At the ωB97M-V//ωB97X-D3(BJ) level, the gas-phase dissociative electron attachment e⁻ + Mg(vinyl)Cl → MgCl + C2H3⁻ (remark: not checked against measurements) shows a reaction threshold energy from thermochemistry at 0 K of 2.42 eV.
According to r²SCAN+rVV10, O-deficient, Yb-doped monoclinic ZrO2 (P21/c), 6.25% of cation sites holding Yb and 1.56% of O sites empty for charge neutrality (stress-free, Zr30Yb2O63 SQS supercell, one configuration) has a mass density ρ of 6.016 g/cm³ and an effective infrared-active mode frequency of 345 cm^-1.
According to r²SCAN, an O atom (neighbours Ga at 1.91 Å (which has 4 O), Zn at 2.00 Å (4 O), Zn at 2.03 Å (4 O), In at 2.27 Å (4 O); 2.77 Å from the defect) at an O vacancy (charge +1; the missing O was bonded to 1 In and 2 Zn; nearest metals Zn at 2.0 Å, Zn at 2.3 Å, In at 2.3 Å, Ga at 3.3 Å and Ga at 3.5 Å) in amorphous In-Ga-Zn oxide (In:Ga:Zn = 1:1:2) (remark: a learned potential made the glass; it may ionize in a larger cell; this form is never the stable one in HSE06) has a local s spin magnetization inside the PAW sphere of 0.012 electrons and a p contribution to the atom's net spin in its projector augmented-wave (PAW) sphere of 0.030 electrons.
At the HSE06 on r²SCAN geometries level, an O atom (bonded to 2 In, 1 Ga and 1 Zn at 1.86 to 2.26 Å) in amorphous oxide with a metal composition of In:Ga:Zn = 2:2:1 (pristine, quenched model 5) (remark: such values missed their lab check; a learned potential made the glass) shows a ¹⁷O C_Q of -4.83 MHz.